- H2O* → OH* + H* on EtCp-precovered Ru(0001) (1.9 EtCp/nm²), surface cell area 1.59 nm²: harmonic transition-state theory on r²SCAN+rVV10//rev-vdW-DF2 (remark: the same calculation in rev-vdW-DF2 missed its lab check on clean surfaces' barriers) log10(kf/s⁻¹) at 200 °C 7.7, log10(kf/s⁻¹) at 300 °C 8.5, log10(kf/s⁻¹) at 400 °C 9.1, log10 of the reverse rate constant in s⁻¹ at 300 °C, per site at unit coverages 2.8
- wurtzite AlN, Ca(Al), best-case growth conditions for incorporation, μ_Ca = -1.15 eV and μ_Al = -2.23 eV with the elemental standard states as zero: r²SCAN with HSE06 band edges (remark: not converged with the cell's size; not checked against measurements) defect formation energy at the valence band maximum (q = -1) 4.80 eV, formation energy ΔEf with the Fermi level at the center of the bandgap 2.00 eV